Calculated properties

crystal & symmetry & system & theory & remark & result & expt. \\
\hline
Mn3Ir & P63/mmc & (0001) surface, 6.0 Å film & GGA-PBEsol & doubtful & work function 5.13 eV & - \\
GeSb2Se2Te2 & R3m & sheet, 1 layer & PBE+D2 & doubtful: it includes the strain energy of another functional's geometry & formation energy per atom -0.10 eV atom⁻¹ & - \\
zinc-blende MgSe & - & (110) slab, film thickness 8.4 Å & GGA-PBEsol & - & ⟨d$_{NN}$⟩ 2.518 Å; film thickness (nucleus to nucleus) 6.636 Å; minimum nearest-neighbour distance 2.501 Å & - \\
ordered Ta$_{0.5}$Nb$_{0.5}$P & #7 & - & PET-OMat-S (machine-learned potential) & - & atomic volume 16.0 Å³ per atom & - \\
Pt$_4$SeS$_5$Te$_2$ & - & two-dimensional (2D) nanosheet & GGA-PBE & doubtful: it includes the strain energy of another functional's geometry & formation energy per atom -0.29 eV atom⁻¹ & - \\
ordered Hf$_{0.5}$Zr$_{0.5}$C & #123 & - & LAK & - & D(E) averaged from about 0.4 eV below to about 0.4 eV above E$_F$ 0.117 states/eV per atom & - \\
CsCrS$_2$ & #166 & - & r²SCAN & - & atomic volume 23.1 Å³ per atom & - \\
Heusler Co$_2$FeGe & - & - & GGA-PBEsol & doubtful & D(E) averaged from about 0.2 eV below to about 0.2 eV above E$_F$ 0.893 states/eV per atom; spin polarisation of the electronic states near the Fermi level -56.55 % & - \\
Hf$_2$ZrC$_3$ & #164 & P at the C position (P$_\text{C}$) (next to 3 Hf and 3 Zr), 1 in every 12 substituted & GGA-PBEsol & - & D(E) averaged from about 0.4 eV below to about 0.4 eV above E$_F$ 0.171 states/eV per atom & - \\
ordered Hf$_{0.4}$Ti$_{0.6}$N & #139 & - & r2SCAN+D3(BJ)-ATM & - & D(E) averaged from about 0.4 eV below to about 0.4 eV above E$_F$ 0.384 states/eV per atom & - \\
SrCaSbI & P4/mmm & (110) surface, 13.2 Å film & r2SCAN+D3(BJ) & - & electron affinity 2.95 eV & - \\
Hf$_2$SiGeO$_8$ & #42 & - & MACE-MPA-0 (machine-learned potential) & doubtful: the cell and its end members may not have kept one structure & enthalpy of mixing ΔH$_{mix}$ from the Fmmm end members HfSiO$_4$ and HfGeO$_4$ -1.278 meV/atom & - \\
AlN & #225 & - & GGA-PBE & - & formation energy per atom -1.18 eV atom⁻¹ & AlN (wurtzite, P63mc): formation enthalpy = -318.4 kJ/mol, or -1.65 eV/atom (300 K) \\
HfW3Al2C2 & P3m1 & neutral W-on-Hf antisite, 32-atom cell, from the pure elements & PET-MAD-S 1.6 (machine-learned potential) & - & ΔE$_f$ 1.55 eV & - \\
Al$_2$GaPAs$_2$ & #44 & - & GFN1-xTB (tight binding) & - & enthalpy of mixing ΔH$_{mix}$ from the Imm2 end members Ga$_3$PAs$_2$ and Al$_3$PAs$_2$ -32.09 meV/atom & - \\
HfTi$_2$C$_3$ & #164 & neutral vacant Ti site (Va$_\text{Ti}$), supercell of 24 atoms & GGA-PBE & - & D(E) averaged from about 0.4 eV below to about 0.4 eV above E$_F$ 0.294 states/eV per atom & - \\
LaNiBN & #129 & - & r²SCAN & - & D(E) averaged from about 0.4 eV below to about 0.4 eV above E$_F$ 0.413 states/eV per atom & - \\
In$_2$Ga$_2$AlAs$_5$ & #160 & - & PET-MAD-S 1.6 (machine-learned potential) & - & C$_{44}$ 29.15 GPa & - \\
Ca$_8$P$_2$SbAsI$_4$ & #2 & - & PBE+D3(BJ) & doubtful & electron effective mass m* 0.46 m_0 & - \\
BiSbTe3 & R3m & sheet, 3 layers & HSE06@PBE & - & computed smallest direct gap 0.543 eV & - \\
alpha-Fe & - & Mo substitutional (Mo$_\text{Fe}$), 1 in every 32 substituted & r²SCAN & doubtful: it includes the strain energy of another functional's geometry & ΔE$_{sub}$ 0.15 eV & - \\
ordered Ba$_{0.5}$Sr$_{0.5}$Cl$_2$ & #123 & (101) slab, film thickness 8.2 Å & r²SCAN & - & ionization energy 7.39 eV & - \\
In$_3$PAs$_2$ & #156 & (11$\bar{2}$0) slab, film thickness 8.6 Å & HSE & - & electron affinity 3.86 eV & - \\
α-ZrSi & Pnma & (100) surface, 10.4 Å film & MACE-MPA-0 (machine-learned potential) & - & surface formation energy 2.20 J/m^2 & - \\